DFT results

Q: What does PBEsol give for the band of the rock of GeH3 bonded to Ge (2 modes per cell) at the reacting site after the step GeH4(g) → GeH3* + H* (at neighbouring atoms of two dimers in one row (bare Ge and bare Ge)) on bare Si(001)-2×1 (2.4 nm² cell) (remark: not checked against measurements; the product may have lower forms)?
A: The infrared intensity (per cell, field normal to the surface) is 0.3 km/mol.

Q: What does rev-vdW-DF2 give for Ni/Si-terminated NiSi(010) with one Si atom in the outermost plane replaced by Cu (axes b < a < c) (remark: this method missed its lab check on pure metals)?
A: The substitution energy (Cu taken from solid Cu, Si returned to solid Si) is 0.93 eV and the segregation energy (from the like site 5.0 Å deep, negative if this site is favored) is -0.32 eV.

Q: What does LAK on r2SCAN geometries give for an O atom (bonded to 1 In and 3 Zn; 3.63 Å from the defect) at an O vacancy holding one H (charge +1; as H on metal; the missing O was bonded to 3 In; nearest metals In at 2.1 Å, In at 2.3 Å, In at 2.6 Å, In at 2.9 Å and In at 3.3 Å) in amorphous mixed oxide of indium, gallium and zinc in the atomic proportions 5:1:6 (remark: such values missed their lab check; a learned potential made the glass)?
A: The quadrupole coupling C_Q of ¹⁷O is 1.41 MHz.

Q: What does HSE06 on r2SCAN geometries give for an O atom (bonded to 3 Ga at 1.84 to 1.94 Å) (the highest in coupling of 3 such) in amorphous Ga-Zn-O with Ga:Zn = 5:1 (defect-free, quenched sample 1) (remark: such values missed their lab check; a learned potential made the glass)?
A: The quadrupole coupling C_Q of ¹⁷O is 6.89 MHz.

Q: What does r2SCAN give for an O atom (bonded to 3 In and 1 Zn; 3.14 Å from the defect) at interstitial H (charge -1; as a hydroxyl; nearest metals Zn at 2.4 Å, Ga at 2.5 Å, In at 2.5 Å, In at 3.0 Å and Ga at 3.2 Å) in amorphous In-Ga-Zn oxide (In:Ga:Zn = 2:2:1) (remark: such values missed their lab check; a learned potential made the glass; it may ionize in a larger cell; metals trap two of the electrons, and in HSE06 such forms are almost never as stable as charge +1)?
A: The quadrupole coupling C_Q of ¹⁷O is 1.22 MHz and the field-gradient asymmetry η is 0.61.

Q: What does a collision-limit estimate on PBE0-D3(BJ) give for the gas-phase reaction Si(NMe2)3(NC4H8) → Si(NMe2)3 + NC4H8 (NC4H8: pyrrolidino) (remark: not checked against measurements)?
A: The log10 of an upper bound on the high-pressure rate constant in s⁻¹ (200 °C) is -21.5, the log10 of an upper bound on the high-pressure rate constant in s⁻¹ (300 °C) is -14.1 and the log10 of an upper bound on the high-pressure rate constant in s⁻¹ (400 °C) is -8.8.

Q: What does TASK on r2SCAN geometries give for β-Ga2O3 (C2/m) with Ti on 4.17% of the Ga sites (1.6×10²¹ cm⁻³) (periodic array of neutral dopants, site beside 6 O, at the undoped r2SCAN lattice, site symmetry m, no spin-orbit coupling) (remark: not checked against measurements; one dopant per cell can't show mixed charge states)?
A: The number of free carriers per dopant in the host's bands is 0.00.

Task: estimate the PBEsol result for the step along [-12-10] (that of faces tilted towards (0001)) on the (10-11) surface of Ru (P63/mmc) (unreconstructed, terrace ending in a close pair of planes, one layer high, from the vicinal (30-34) surface with terraces 15.6 Å wide, lowest-energy edge termination in PBEsol, whose least coordinated atom is Ru with 7 neighbours, for the Ru atom with 7 neighbours within 3.15 Å).
Answer: outward displacement from the bulk site (normal to the vicinal surface) -0.15 Å, mean change in its bond lengths from the bulk -2.9 % and centre of its occupied d states (relative to the Fermi level) -2.63 eV

Q: What does optB88-vdW//rev-vdW-DF2 give for CH₃C(CH₃)NCCH₃* → CH₃C(CH₂)NCCH₃* + H* on the Al-terminated θ-CuAl₂(001) surface (remark: the same calculation in rev-vdW-DF2 missed its lab check)?
A: The activation barrier from the adsorbed reactant is 0.98 eV.

Task: estimate the r2SCAN result for an O atom (bonded to 2 In and 2 Ga; 2.86 Å from the defect) at an O vacancy holding two H (charge +2; as one H on metal and a hydroxyl; the missing O was bonded to 2 In and 1 Zn; nearest metals In at 2.1 Å, In at 2.1 Å, Zn at 2.6 Å, Zn at 3.6 Å and Zn at 3.6 Å) in low-density amorphous structure of InGaZnO₄ at 5.53 grams per cubic centimetre (remark: such values missed their lab check; a learned potential made the glass; the sign means little, as η is near 1).
Answer: quadrupole coupling C_Q of ¹⁷O 2.48 MHz and field-gradient asymmetry η 0.97

Task: estimate the HSE06 result for substitutional N on the O site in amorphous Ga-Zn-O (Ga:Zn = 1:5) (at an O site originally bonded to Ga at 1.81 Å, Zn at 1.86 Å, Zn at 1.92 Å) (remark: a learned potential made the glass; not checked against measurements, and a related check on crystals missed; a single hole may be bound too weakly; one site in one model; includes a lasting rearrangement of the glass).
Answer: effective correlation energy U -0.18 eV

Task: estimate the HSE06 result for palladium incorporated on the silicon sublattice in beta-Si₃N₄.
Answer: highest stable charge 1 e and lowest stable charge -4 e

Q: What does LDA give for perovskite-type CaHfO₃ ((110) film at +2% biaxial strain, space group Pnma, pseudocubic axes a ≤ b, single domain at 0 K and fixed strain) (remark: not checked against measurements)?
A: The permittivity between fields of ±1 MV/cm (normal to the film) is 25.0, the polarization induced by 1 MV/cm (normal to the film) is 2.12 μC/cm² and the energy density stored at 1 MV/cm (normal to the film) is 1.06 J/cm³.

Task: estimate the rev-vdW-DF2 result for Zn(C₂H₅)F/Mo(110) (remark: some starts fell apart, so it may be short-lived).
Answer: zero-point energy change on adsorption -0.06 eV, net Bader charge on the adsorbate -0.87 e, work function change on adsorption (one adsorbate per 1.12 nm²) -0.41 eV and highest harmonic wavenumber of the adsorbate 2995 cm-1

Q: What does PBEsol ΔSCF on HSE06 geometries give for an O atom (bonded to 2 Si at 1.66 to 1.87 Å with an angle of 118°; 2.8 Å from the defect's centre; 1.3 Å into the amorphous SiO2 from the Si/SiO2 interface at the channel's upper face) at a Si dangling bond (backed by three Si) (charge -1; 0.5 Å into the Si from the Si/SiO2 interface at the channel's upper face) in a stack of HfO2/nitrided SiO2 on Si(001) (remark: atoms' shifts narrowly missed their lab check; one small model of the interface)?
A: The core-level O 1s binding-energy shift (relative to the mean line inside the amorphous SiO2 on the channel's upper face without the defect) is -2.35 eV, the initial-state part of the O 1s shift (relative to the mean line inside the amorphous SiO2 on the channel's upper face without the defect) is -0.93 eV and the final-state (screening) part of the O 1s shift (relative to the mean line inside the amorphous SiO2 on the channel's upper face without the defect) is -1.42 eV.

Q: What does r2SCAN+rVV10 give for hydroxylated rutile SnO2(110), with 4.7 terminal OH and 4.7 bridging OH per nm², after adsorbing 6.2 HF per nm² (1.29 nm² cell) (remark: sensitive to the slab's thickness)?
A: The mean Bader charge before the modification (lifted surface O bonded to 2 H of the added atoms) is -1.24 e and the mean Bader charge after the modification (lifted surface O bonded to 2 H of the added atoms) is -1.23 e.